First-principles data

HfSn2Te6 (R-3), at 2 GPa / optB88-vdW / lowest optical-branch frequency at the BZ center (negative for an imaginary mode): 41.41 1/cm